{"formula": "Ga₂IrBa", "sg": "#166", "xc": "SevenNet-0 (machine-learned potential)", "E_form [eV per atom]": -0.54}
{"formula": "ordered Rb₀.₅K₀.₅N₃", "sg": "#97", "xc": "MACE-MPA-0 (machine-learned potential)", "E_form [eV per atom]": -0.23}
{"formula": "Cu₂Au₇", "sg": "#12", "xc": "HSE", "E_form [eV per atom]": -0.04}
{"formula": "W₇Ti₂", "sg": "#164", "xc": "GGA-PBEsol", "E_form [eV per atom]": -0.09}
{"formula": "IrFe₆Si", "sg": "#166", "xc": "PET-OMat-S (machine-learned potential)", "E_form [eV per atom]": -0.15}
{"formula": "In₃P₂As", "sg": "#71", "xc": "DFT-LDA", "remark": "doubtful: it includes the strain energy of another functional's geometry", "E_form [eV per atom]": -0.04}
{"formula": "Al₃Rh₄Mg", "sg": "#65", "xc": "GGA-PBEsol", "E_form [eV per atom]": -0.99}
{"formula": "AgSn4", "sg": "Ccce", "xc": "GGA-PBEsol", "E_form [eV per atom]": -0.02}